DFT results

When NiCu2Al [F-43m] (at 6 GPa) is calculated with PET-MAD-S 1.6 (machine-learned potential), the cell volume per atom is 11.2 Å3/atom.

We ran rev-vdW-DF2 on tin platinum selenide (Sn₃PtSe₈) [C2/m] ((001) plane strained biaxially by +0.5%) and found that its orientationally averaged effective hole mass (harmonic average) is 0.301 m₀, its strain energy is 0.286 meV/atom and its ⟨σ_∥⟩ (tension positive) is 0.377 GPa.